NaAgCl2 [P-3m1], -2.25% biaxial strain in the (0001) plane, other dimensions held | PBE (remark: doubtful) | hole effective mass m_h* harmonically averaged over directions: 1.323 m0
AlF3 [Pm-3m], -2% biaxial strain in the (001) plane | PBEsol (remark: doubtful) | hole effective mass m_h* harmonically averaged over directions: 2.213 m0
ScCu₂InO₄ [C2/m, #12], +2% isotropic strain within the (010) plane | PBEsol (remark: doubtful) | hole effective mass m_h* harmonically averaged over directions: 4.482 m0
AgHgAsS3 [Cc], -0.5% biaxial strain in the (001) plane | PBE+D3 | hole effective mass m_h* harmonically averaged over directions: 1.116 m0
SnSi₂Ge₃ [Cc, #9], +1.5% isotropic strain within the (001) plane | r2SCAN | hole effective mass m_h* harmonically averaged over directions: 0.106 m0 | E(ε) − E(0): 5.452 meV/atom | average in-plane normal stress (+ tensile, − compressive): 2.545 GPa
PbAl₂HfO₆ [P4/mmm, #123] | rev-vdW-DF2 (remark: doubtful) | hole effective mass m_h* harmonically averaged over directions: 0.453 m0
CdHgS₂ [R3m, #160], with the lattice vectors of MgHgS₂ | r2SCAN | hole effective mass m_h* harmonically averaged over directions: 0.202 m0
Ga3AlPAs3 [Amm2], +1.6% uniaxial strain along [010] | GLLB-SC | hole effective mass m_h* harmonically averaged over directions: 0.163 m0
GeSnO3 [Amm2] | PBE+U | hole effective mass m_h* harmonically averaged over directions: 1.971 m0
B₃Al₃P₅As [Pmm2, #25] | WC | hole effective mass m_h* harmonically averaged over directions: 0.309 m0
WMoO₆ [P2₁, #4], +3% axial strain in the [100] direction | PBE (remark: doubtful) | hole effective mass m_h* harmonically averaged over directions: 2.768 m0
SnZnSi2O6 [C2/c], +2.25% biaxial strain in the (100) plane | PBEsol (remark: doubtful) | hole effective mass m_h* harmonically averaged over directions: 6.569 m0
MgCdTe₂ [P3m1, #156] | PBEsol | hole effective mass m_h* harmonically averaged over directions: 0.293 m0
calcite CaCO₃ [R-3c, #167], under +1.5% shear between [1-100] and [0001] | r2SCAN (remark: doubtful) | hole effective mass m_h* harmonically averaged over directions: 2.639 m0
Mg2HgSeTe2 [I-4m2] | PBEsol | hole effective mass m_h* harmonically averaged over directions: 0.229 m0 | modulus of rigidity (Hill average): 13.27 GPa | Hill-averaged Young's modulus: 35.94 GPa | elastic stiffness coefficient c11: 65.31 GPa | elastic stiffness coefficient c12: 27.51 GPa
Bi₂TaSbO₈ [Cm, #8], +0.75% isotropic strain within the (010) plane | PBE (remark: doubtful) | hole effective mass m_h* harmonically averaged over directions: 1.534 m0
rock salt CsF | LAK | hole effective mass m_h* harmonically averaged over directions: 1.933 m0
GeSi₃O₈ [P2/m, #10] | r2SCAN | hole effective mass m_h* harmonically averaged over directions: 1.262 m0 | modulus of rigidity (Hill average): 202.5 GPa | Hill-averaged Young's modulus: 494.7 GPa | Poisson's ratio from the Hill-averaged bulk and shear moduli: 0.221 | speed of sound (longitudinal, polycrystalline): 10.82 km/s
Sn₂HfGeP₄ [Cm, #8] | LDA+SOC | hole effective mass m_h* harmonically averaged over directions: 0.701 m0
HfWO5 [Pmn21], +2% biaxial strain in the (010) plane | RPBE | hole effective mass m_h* harmonically averaged over directions: 3.143 m0
alpha-GeSe [Pnma] | LDA (remark: doubtful) | hole effective mass m_h* harmonically averaged over directions: 0.565 m0
BiSbS₃ [C2, #5] | WC | hole effective mass m_h* harmonically averaged over directions: 0.534 m0
YTlOSe [Pmm2], -0.8% biaxial strain in the (010) plane | PBE | hole effective mass m_h* harmonically averaged over directions: 0.523 m0 | E(ε) − E(0): 0.745 meV/atom | average in-plane normal stress (+ tensile, − compressive): -0.475 GPa
ZnSiN₂ [R3m, #160] | PBE+D3(BJ) | hole effective mass m_h* harmonically averaged over directions: 0.575 m0 | modulus of rigidity (Hill average): 91.85 GPa | Hill-averaged Young's modulus: 235.5 GPa | elastic stiffness coefficient c11: 327.1 GPa | elastic stiffness coefficient c12: 115.8 GPa
chalcopyrite ZnSnP₂ | PBE | hole effective mass m_h* harmonically averaged over directions: 0.135 m0
PbCdO₂ [P4mm, #99] | rev-vdW-DF2 (remark: doubtful) | hole effective mass m_h* harmonically averaged over directions: 0.686 m0
NaAg₂PS₄ [P-42c, #112] | PBE | hole effective mass m_h* harmonically averaged over directions: 1.167 m0
SnSi3O8 [C2] | r2SCAN (remark: doubtful) | hole effective mass m_h* harmonically averaged over directions: 4.211 m0
La₃Al₃N₂O₆ [Cm, #8] | r²SCAN+D3(BJ) | hole effective mass m_h* harmonically averaged over directions: 3.974 m0
HgB2ZrO6 [R-3] | PBEsol | hole effective mass m_h* harmonically averaged over directions: 1.080 m0
MgTiO₃ [C2/m, #12] | mBJ | hole effective mass m_h* harmonically averaged over directions: 3.166 m0
BaPbN2C2S2Cl2 [Pm], -2.4% uniaxial strain along [010], other dimensions held | LDA (remark: doubtful) | hole effective mass m_h* harmonically averaged over directions: 0.876 m0